Simulation summary

reaction of [MoO(OH)$_{4}$]⁻ with HF in water to give [MoOF(OH)$_{3}$]⁻ and H$_{2}$O; LC-ωPBE-D3(BJ)/SMD//B3LYP-D4 with no outer waters (remark: not checked against measurements, and ωB97M-V/SMD's mean absolute error on binding constants is 8.1 log units); log10 of the equilibrium constant at 25 °C 8.8
P42/nmc-phase Hf$_{0.5}$Zr$_{0.5}$O$_{2}$ with 3.12% Ge cation substitution and uncompensated vacancies on 1.56% of the O sites, zero stress, one Zr$_{16}$Hf$_{15}$GeO$_{63}$ special quasirandom structure (SQS); r2SCAN+rVV10 (remark: not checked against measurements; the tetragonal cell is distorted, and is tetragonal only on average; the atoms moved further after the cell was relaxed, which leaves some stress); shortest edge of the pseudocubic cell 5.063 Å; middle edge of the pseudocubic cell 5.064 Å; longest edge of the pseudocubic cell 5.188 Å
gas-phase reaction Sc(N(CH3)2)3 → Sc(CH3NCH2)(N(CH3)2) + HN(CH3)2; r2SCAN-D4//PBE0-D3(BJ) (remark: not checked against measurements); reaction enthalpy at 298 K 242.9 kJ/mol
amorphous Ta2O5 with 4.7 OH per nm², reaction [C5H7O2]* + HfCl4 → Cl* + [C5H7O2]HfCl3* at a full inhibitor layer of acetylacetone (enol) (bound by Hacac + OH* → C5H7O2* + H2O; 3.1 per nm²), less one molecule per cell,, 1.27 nm² cell; r2SCAN+rVV10 (remark: not checked against measurements; a higher saddle may lie on the way; from a constrained structure, not a true saddle; one patch of a glass that a learned potential made; the slab has a lower form); transition-state energy (relative to the separated reactants) -0.95 eV; activation barrier (from the adsorbed state) 1.63 eV
Lu-substituted GaN in the rocksalt structure (Lu cation-site fraction 41.7%), zero stress, one Ga$_{28}$Lu$_{20}$N$_{48}$ special quasirandom structure (SQS); r²SCAN (remark: not checked against measurements); lattice constant a 4.521 Å
clean NiAl(110), surface Ni atom (bonded to 6 Al and 3 Ni, and to C and Ni of the adsorbate; level with the adsorbate-free surface's top heavy atom; one of 2 alike) beside intact adsorbed Ni(CO)4, adsorbed at an areal density of 1.08/nm²; PBEsol ΔSCF on r2SCAN+rVV10 geometries (remark: its lab check passed, but had no case like this; partly dissociated, with a bond stretched by over 18%; at best metastable, as a reacted form is lower); core-level Ni 2p3/2 binding energy (from the Fermi level, calibrated to one measured line) 853.64 eV; core-level Ni 2p3/2 binding-energy shift (relative to the substrate's own line) 0.77 eV
HfCp(NMe2)3 adsorbed on α-cristobalite SiO2(101) with 4.9 Si-CH3 per nm², coverage 0.61 per nm², intact; r2SCAN+rVV10; shortest nonbonded distance from adsorbate Hf to surface H 3.30 Å; largest change in Hf-C bond length on adsorption -0.041 Å; largest change in Hf-N bond length on adsorption 0.012 Å
amorphous-phase InGaZnO$_{4}$, Zn atom (bonded to 4 O; 2.99 Å from the defect) at an O vacancy (charge +2; the missing O was bonded to 1 In and 2 Ga; nearest metals In at 2.1 Å, Ga at 2.6 Å, Ga at 2.7 Å, Ga at 2.8 Å and Zn at 3.0 Å); r²SCAN (remark: such values missed their lab check; a learned potential made the glass; includes a lasting rearrangement of the glass); quadrupole coupling C_Q of ⁶⁷Zn 31.4 MHz; field-gradient asymmetry η 0.63
Ru5 adsorbed on single-layer 1T-PtSe$_{2}$, unreacted on the surface; GGA-PBEsol (remark: the same calculation in r2SCAN+rVV10 missed its lab check; rests on an intact structure that is metastable against reacting with the surface; the flat form isn't level); energy of the heaped or upright form less the flat-lying form -0.84 eV
gaseous WBr⁺, quintet, cation of: tungsten monobromide; ωB97X-D3(BJ); Hirshfeld charge on the W atom 0.85 e; Hirshfeld charge on the Br atom 0.14 e; Hirshfeld spin population on the W atom 3.93; Hirshfeld spin population on the Br atom 0.07
cubic titanium(III) nitride (TiN) (Fm$\bar{3}$m), dissolved Mo, Δμ$_{i}$ ≤ 0 and vacancy E$_{f}$ ≥ 0 as the only bounds on the rich limits, no limits from other compounds; r²SCAN (remark: not checked against measurements); equilibrium activation energy of diffusion as an interstitial, from its most stable site (Ti-rich) 9.65 eV; equilibrium activation energy of diffusion as an interstitial, from its most stable site (N-rich) 11.86 eV
amorphous HfO2 on amorphous InGa3Zn2O8, In atom (bonded to 5 O at 2.06 to 2.36 Å; 6.0 Å into the amorphous InGa3Zn2O8 from the interface) in a stack; r2SCAN ΔSCF on HSE06 geometries (remark: atoms' shifts narrowly missed their lab check; one small model of the interface); core-level In 3d binding-energy shift (relative to the mean line inside the amorphous InGa3Zn2O8) 0.21 eV